Simulation summary

compound & space group & case & theory & remark & result \\
\hline
rhombohedral PtAu$_2$Sn$_3$ & R-3c & Sn-site Ga, 1-in-12 replacement & r2SCAN meta-GGA & - & unit cell dimension a 7.281 Å; lattice constant c 16.88 Å; mean distance between the dopant and its 6 nearest neighbours 2.708 Å; volumetric strain based on volume per atom -1.428 % \\
trigonal Sc$_2$Zr$_3$N$_4$(10-10) surface & P-3m1 & film 8.3 angstroms in thickness & MACE-MPA-0 (machine-learned potential) & - & surface energy σ 2.23 J/m2 \\
wolframite InTaO4 & P2/c & - & HSE12s & - & calculated maximum gap around the Fermi energy 5.634 eV; calculated HOMO-LUMO energy gap ΔE$_{HL}$ 5.634 eV \\
Mg5Ag5Zn2 & C2/m & Ga substituting for Zn, 1 in 6 & r2SCAN meta-GGA & - & energy of substitution -0.18 eV \\
rhombohedral Pt$_2$Te$_3$ & R-3c & - & r2SCAN meta-GGA & - & density of states N(E) averaged over approximately E$_F$ ± 0.4 eV 0.464 states/eV per atom \\
SnPtS3Te & P3m1 & neutral Sn vacancy, 24-atom cell & rev-vdW-DF2 & - & average outward displacement of the defect's nearest neighbors -0.160 Å; maximum host-atom displacement 0.759 Å \\
Mg2CdHgSe4 & Cm & (010) surface, 8.6 Å film & r2SCAN meta-GGA & - & electron affinity 4.07 eV \\
CoNiCu3 & R3m & (11-20) surface, 7.4 Å film & AM05 & - & magnetic moment per atom 0.38 μ_B/atom \\
hexagonal Zr$_6$TiBi$_2$ & P-62m & - & DFT (PBEsol) & - & density of states N(E) averaged over approximately E$_F$ ± 0.4 eV 0.825 states/eV per atom; G$_H$ 42.74 GPa; Young's modulus (Voigt–Reuss–Hill average) 112.3 GPa; c$_{11}$ 157.0 GPa; c$_{12}$ 93.34 GPa; c$_{13}$ 74.80 GPa \\
tetragonal NbIr & P4/mmm & Ir-site Zr, 1-in-16 replacement & mBEEF & - & density of states N(E) averaged over approximately E$_F$ ± 0.4 eV 0.708 states/eV per atom \\
tetragonal Sr$_2$PdGa$_{10}$(101) surface & I4/mmm & film 4.3 angstroms in thickness & r2SCAN+rVV10 & doubtful: it includes the strain energy of another functional's geometry & surface energy σ 1.04 J/m2 \\
cubic WCrMn$_4$ & F-43m & Cr-site Ni, 1-in-4 replacement & HSE06 hybrid DFT & doubtful: it includes the strain energy of another functional's geometry & energy of substitution -1.58 eV \\
cubic La$_6$Pd$_{13}$Zn$_4$ & Im-3m & Pd-site Co (6-fold site), 1-in-26 replacement & DFT (PBEsol) & - & density of states N(E) averaged over approximately E$_F$ ± 0.4 eV 0.384 states/eV per atom \\
tetragonal ZrTiSn & I4/mmm & - & PBEsol+SOC & - & density of states N(E) averaged over approximately E$_F$ ± 0.2 eV 1.090 states/eV per atom; largest local spin magnetic moment μ$_{spin}$ 0.331 Bohr magnetons; largest magnitude of the atomic orbital moment μ$_L$ 0.008 Bohr magnetons \\
Ge3Si & P21/m & - & HSE06 hybrid DFT & - & unit cell dimension a 6.861 Å; unit-cell edge length b 3.965 Å; lattice constant c 13.01 Å; ρ 4.617 g/cm³; avg. NN distance r$_{NN}$ 2.408 Å; β (conventional cell) 90.01 ° \\
tetragonal CdSiN$_2$(110) surface & I-42d & film 6.7 angstroms in thickness & HSE06 hybrid DFT & - & calculated lowest direct bandgap 2.789 eV \\
hexagonal ZrCrGe(10-10) surface & P-62m & film 11.7 angstroms in thickness & PBEsol+DMFT & - & largest screened d-shell local moment in the paramagnetic phase 3.526 Bohr magnetons; largest instantaneous d-shell moment m$_{inst}$ 3.774 Bohr magnetons \\
rhombohedral In$_2$GaN$_3$ & R3 & neutral vacancy on the In sublattice (site 1 of 2), 24 atoms/cell & DSH & - & calculated maximum gap around the Fermi energy 0.358 eV; calculated HOMO-LUMO energy gap ΔE$_{HL}$ 0.141 eV; total magnetization of the cell 3 Bohr magnetons; largest local spin magnetic moment μ$_{spin}$ 0.681 Bohr magnetons \\
graphite (carbon) & P6$_3$/mmc & Cl at a substitutional site (site 2 of 2), 6.25% Cl substitution & HSE06 hybrid DFT & - & calculated HOMO-LUMO energy gap ΔE$_{HL}$ 0.000 eV \\
cubic ZrNiCuZn & F-43m & neutral vacancy on the Ni sublattice, 32 atoms/cell & HSE06 hybrid DFT & - & density of states N(E) averaged over approximately E$_F$ ± 0.4 eV 0.554 states/eV per atom \\
hexagonal La$_2$AgSi$_3$ & P-6m2 & neutral interstitial O atom, 24 atoms/cell & HISS & - & density of states N(E) averaged over approximately E$_F$ ± 0.4 eV 0.343 states/eV per atom \\
monoclinic SbS$_2$ & C2/m & free-standing 2D crystal, 1 ML & HISS & - & calculated bandgap 2.40 eV \\
Zr6CO2 & - & (10-10) film, about 15 Å thick (on the ordered crystal's own axes), with S for the outermost O & DFT (PBEsol) & - & avg. NN distance r$_{NN}$ 2.261 Å; distance between the outermost atomic planes 14.14 Å; nearest-neighbor distance between a substituted site and the rest of the film 2.449 Å \\
BaRuAsF & P4/nmm & - & DFT (PBEsol) & - & V/N 20.1 Å³/atom \\